Q: What does HSE06 on r2SCAN geometries give for an O atom (bonded to 1 In, 1 Ga and 1 Zn at 1.78 to 2.02 Å) in a-InGaZnO (In:Ga:Zn = 1:2:1) (defect-free, melt-quenched sample 6) (remark: such values missed their lab check; a learned potential made the glass)?
A: The nuclear quadrupole coupling constant C_Q of ¹⁷O is 6.26 MHz.

Q: What does LC-ωPBE-D3(BJ)/SMD//B3LYP-D4 give for the edge-site Si(OH)<sub>2</sub>-Si bond of a Si10 cluster model of H-terminated Si(100), oxidized in water by H<sub>2</sub>O<sub>2</sub> + F⁻ (microsolvated by 3 additional waters, 1 M etchant with its components preassociated, oxidation via a stepwise route) (remark: this method missed its lab check)?
A: The G<sub>rel</sub> of the product complex (25 °C, reference: infinitely separated reactants) is -501.4 kJ/mol.

Task: estimate the r2SCAN result for the complex formed by S at the N position and a vacant Ga site in wurtzite GaN (space group P6<sub>3</sub>mc) (charge -1, C1 but nearly Cs symmetry, local vibrational mode: the highest of 4, in a phonon gap) (remark: its lab check passed, but had no case like this).
Answer: wave number within the harmonic approximation 403 cm^-1 and harmonic vibrational wavenumber after ³²S → ³⁴S isotopic substitution at the S atom of the defect 399 cm^-1

Q: What does DD-r2SCAN give for Zn on Ga's site next to a vacancy of Ga in zinc-blende GaAs (space group F-43m) (net spin 0 μB at charge -2 and 1 μB at charge -3) (remark: the same atoms are lower as another defect; the spin is unsure; a lower electronic state was found; the pair isn't bound at some charges; one vibration describes it poorly; such values missed their lab check)?
A: The Huang–Rhys factor S for relaxation in charge state -2 from the geometry of charge state -3 is 5.1, the effective phonon energy at charge -2, -2/-3 configuration coordinate is 11 meV, the Huang–Rhys factor S for relaxation in charge state -3 from the geometry of charge state -2 is 62 and the effective phonon energy at charge -3, -2/-3 configuration coordinate is 15 meV.

Task: estimate the HSE06 on r2SCAN geometries result for an O atom (bonded to 2 In and 2 Zn; 3.17 Å from the defect) at an O vacancy (charge +2; the missing O was bonded to 2 In and 2 Zn; nearest metals In at 2.4 Å, In at 2.5 Å, Zn at 2.5 Å, Zn at 2.9 Å and Zn at 2.9 Å) in amorphous In-Zn oxide (In:Zn = 1:3) (remark: such values missed their lab check; a learned potential made the glass).
Answer: nuclear quadrupole coupling constant C_Q of ¹⁷O 2.20 MHz

Task: estimate the rev-vdW-DF2 result for an adsorbed titanium cluster of 3 atoms on single-layer MoS<sub>2</sub> (lowest total energy among the structures sampled, no cluster-surface reaction) (remark: the same calculation in r2SCAN+rVV10 missed its lab check; the intact adatom is only metastable; rests on an intact structure that is metastable against reacting with the surface).
Answer: E<sub>b</sub>/n relative to isolated adatoms (positive = attractive) 1.26 eV and E<sub>detach</sub> (one atom to an isolated adatom) 2.73 eV

Q: What does rev-vdW-DF2 give for Al(iPr-amd)Cl adsorbed on Al-terminated NiAl(100) (iPr-amd: N,N'-diisopropylacetamidinate)?
A: The longest C–N bond in the adsorbed species is 1.58 Å and the Al–Cl bond length in the adsorbate is 2.17 Å.

Q: What does r2SCAN ΔSCF on r2SCAN+rVV10 geometries give for a Ta atom (in C10H31N5Ta; bonded to 5 N, and to O of the surface) of reacted Ta(NMe2)5 (turned into C10H31N5Ta (with H from the slab, on O)) on hydroxylated anatase TiO<sub>2</sub>(001) surface (4.7 terminal OH/nm²) (surface coverage 0.78 nm⁻²) (remark: not checked against measurements; the real surface's full reconstruction is left out; other products may be lower; less sure for a transition metal in a compound)?
A: The Ta 4f7/2 XPS shift relative to Ta bonded to 5 N in pentakis(dimethylamido)tantalum vapor is 0.47 eV, the initial-state part of the Ta 4f7/2 shift (relative to Ta bonded to 5 N in gaseous Ta(NMe2)5) is 1.41 eV and the final-state (screening) part of the Ta 4f7/2 shift (relative to Ta bonded to 5 N in gaseous Ta(NMe2)5) is -0.94 eV.